{"compound": "magnesium tin telluride (MgSn4Te5)", "space_group": "P3m1, no. 156", "method": "DFT (r2SCAN)", "total magnetic moment per atom [μB per atom]": 0.00}
{"compound": "lanthanum thallium hydride (La2TlH2)", "space_group": "I4/mmm, no. 139", "method": "DFT (r2SCAN)", "total magnetic moment per atom [μB per atom]": 0.00}
{"compound": "scandium oxide chloride", "space_group": "Pmmn, no. 59", "method": "r2SCAN+rVV10", "total magnetic moment per atom [μB per atom]": 0.00}
{"compound": "ZrO(SO4)", "space_group": "Cmc21", "method": "r2SCAN+D4", "total magnetic moment per atom [μB per atom]": 0.00}
{"compound": "holmium zinc titanium oxide (Ho2ZnTiO6)", "space_group": "P2_1/c, no. 14", "method": "DFT (r2SCAN)", "remark": "4f moments left out", "total magnetic moment per atom [μB per atom]": 0.00}
{"compound": "Na2Sb2B2O7", "space_group": "P-3m1", "method": "r2SCAN+rVV10", "total magnetic moment per atom [μB per atom]": 0.00}
{"compound": "intermetallic LiMgBe3Al", "space_group": "R3m, no. 160", "method": "DFT (r2SCAN)", "total magnetic moment per atom [μB per atom]": 0.00}
{"compound": "magnesium indium telluride", "space_group": "I-4, no. 82", "method": "rev-vdW-DF2", "total magnetic moment per atom [μB per atom]": 0.00}
{"compound": "indium telluride chloride", "space_group": "P2_1/c, no. 14", "method": "r2SCAN+rVV10", "total magnetic moment per atom [μB per atom]": 0.00}
{"compound": "gallium chromium oxide (GaCrO3)", "space_group": "R3c, no. 161", "method": "r2SCAN+U", "total magnetic moment per atom [μB per atom]": 0.60}
{"compound": "barium iridium boride (BaIr2B2)", "space_group": "I4/mmm, no. 139", "method": "DFT (r2SCAN)", "total magnetic moment per atom [μB per atom]": 0.00}
{"compound": "BiPaO4", "space_group": "I41/amd", "method": "DFT-PBEsol", "total magnetic moment per atom [μB per atom]": 0.00}
{"compound": "ThIrSi", "space_group": "I41md", "method": "r2SCAN+rVV10", "total magnetic moment per atom [μB per atom]": 0.00}
{"compound": "rubidium lithium titanium oxide (RbLiTiO3)", "space_group": "Cmcm, no. 63", "method": "DFT-PBEsol", "total magnetic moment per atom [μB per atom]": 0.00}
{"compound": "CaPdSb", "space_group": "F-43m", "method": "DFT (r2SCAN)", "total magnetic moment per atom [μB per atom]": 0.00}
{"compound": "gold gallium phosphide (AuGaP4)", "space_group": "C222_1, no. 20", "method": "DFT (r2SCAN)", "total magnetic moment per atom [μB per atom]": 0.00}
{"compound": "dipotassium disilicate", "space_group": "C2/c, no. 15", "method": "DFT (r2SCAN)", "total magnetic moment per atom [μB per atom]": 0.00}
{"compound": "barium lead chloride (BaPbCl4)", "space_group": "P2_1/m, no. 11", "method": "r2SCAN+rVV10", "total magnetic moment per atom [μB per atom]": 0.00}
{"compound": "Na5Sn2", "space_group": "R-3m", "method": "DFT (r2SCAN)", "total magnetic moment per atom [μB per atom]": 0.00}
{"compound": "Cd2Sb3I", "space_group": "C2/c, no. 15", "method": "r2SCAN+rVV10", "total magnetic moment per atom [μB per atom]": 0.00}
{"compound": "cesium beryllium fluoride (CsBeF3)", "space_group": "Pm-3m, no. 221", "method": "DFT (r2SCAN)", "total magnetic moment per atom [μB per atom]": 0.00}
{"compound": "Ga2PSe", "space_group": "P-3m1, no. 164", "method": "rev-vdW-DF2", "total magnetic moment per atom [μB per atom]": 0.00}
{"compound": "AgIn2PS2", "space_group": "I-4m2, no. 119", "method": "r2SCAN+rVV10", "total magnetic moment per atom [μB per atom]": 0.00}
{"compound": "CaPdSn", "space_group": "Pnma", "method": "DFT (r2SCAN)", "total magnetic moment per atom [μB per atom]": 0.00}
{"compound": "barium niobium oxide (BaNb4O6)", "space_group": "P4/mmm, no. 123", "method": "DFT (r2SCAN)", "total magnetic moment per atom [μB per atom]": 0.00}
{"compound": "intermetallic CaMg2NiIn2", "space_group": "Cmcm, no. 63", "method": "DFT (r2SCAN)", "total magnetic moment per atom [μB per atom]": 0.00}
{"compound": "Cd3PoSe2", "space_group": "Imm2, no. 44", "method": "DFT (r2SCAN)", "total magnetic moment per atom [μB per atom]": 0.00}
{"compound": "BaLaCrS4", "space_group": "I4mm", "method": "r2SCAN+rVV10", "total magnetic moment per atom [μB per atom]": 0.00}
{"compound": "Ti3As", "space_group": "Pm-3n", "method": "DFT (r2SCAN)", "total magnetic moment per atom [μB per atom]": 0.59}
{"compound": "K5BN2Cl2", "space_group": "Immm, no. 71", "method": "DFT (r2SCAN)", "total magnetic moment per atom [μB per atom]": 0.00}
{"compound": "strontium tellurite", "space_group": "P2_1/c, no. 14", "method": "DFT (r2SCAN)", "total magnetic moment per atom [μB per atom]": 0.00}
{"compound": "Cs4PbO3", "space_group": "P21", "method": "r2SCAN+rVV10", "total magnetic moment per atom [μB per atom]": 0.00}